Simulation summary

UCu2As2 [P-3m1]
functional: OFR2
density of states within about 0.4 eV of the Fermi level: 0.595 states/eV per atom
spin polarisation near the Fermi level: 85.70 %
largest spin moment on one atom: 2.010 μB